[HISS] vacancy on an N site with O incorporated, near the interface of SiO₂ on Si₃N₄, 0.7 Å into the amorphous Si3N4 from interface 1 (remark: one site in one model; not checked against measurements): dissociation energy for release of a free O atom, defect charge q = 0 in both initial and final states = 8.14 eV, dissociation energy for release of a free O atom, defect charge q = -1 in both initial and final states = 7.74 eV, detachment energy of oxygen as a free atom when the Fermi level lies at the conduction band edge of amorphous Si₃N₄ = 7.74 eV
[HSE06] interface between Si₄O₅N₂ and Si(001), Si dangling bond (backed by three Si, a centre of the Pb family) with added O near the interface, 0.9 Å into the Si from interface 1 (remark: one site in one model; the site was built around H, so may be tight; a lower structure may be missing; the passivant also bonds to other atoms; its rebonding leaves an atom further out short of a bond; not checked against measurements): dissociation energy for release of a free O atom, defect charge q = +1 in both initial and final states = 6.65 eV, dissociation energy for release of a free O atom, defect charge q = 0 in both initial and final states = 6.29 eV, dissociation energy for release of a free O atom, defect charge q = -1 in both initial and final states = 6.35 eV, energy required to remove O as a free atom with E_F at the top of the Si valence band = 6.50 eV, O detachment energy to a free atom (electron chemical potential at Si midgap, positive if bound) = 6.29 eV, energy required to remove O as a free atom with E_F at the bottom of the Si conduction band = 6.35 eV